FeCoNi4Zn2C2 [I4/mmm] / PET-OMat-S (machine-learned potential) (remark: without LO-TO splitting) / highest Γ-point phonon frequency: 839 cm-1
orthorhombic Co6Mn5Ge [Immm, orthorhombic] / PET-OMat-S (machine-learned potential) (remark: without LO-TO splitting) / highest Γ-point phonon frequency: 287 cm-1
cubic HgCsCl3 [Pm-3m, cubic], keeping the CsPbCl3 lattice / r2SCAN (remark: without LO-TO splitting) / highest Γ-point phonon frequency: 112 cm-1
tetragonal CdPt5Si [P4/mmm, tetragonal] / SG4 (remark: without LO-TO splitting) / highest Γ-point phonon frequency: 380 cm-1
Si2H8NO2P [P21/c] / rVV10 (remark: without LO-TO splitting) / highest Γ-point phonon frequency: 2974 cm-1
orthorhombic Pd4Hf3Si4 [Immm, orthorhombic] / SevenNet-l3i5 (machine-learned potential) (remark: without LO-TO splitting) / highest Γ-point phonon frequency: 389 cm-1
tetragonal AgCo6Ni [P4/mmm, tetragonal] / MACE-MPA-0 (machine-learned potential) (remark: without LO-TO splitting) / highest Γ-point phonon frequency: 237 cm-1
cubic PtBa4 [Pm-3m, cubic] / PBEsol (remark: without LO-TO splitting) / highest Γ-point phonon frequency: 98 cm-1